With PET-OMat-S (machine-learned potential), we obtain for Y4PdAu2Zn [R-3m] (+2% uniaxial strain along [11-20]) a V/N of 23 Å^3/atom.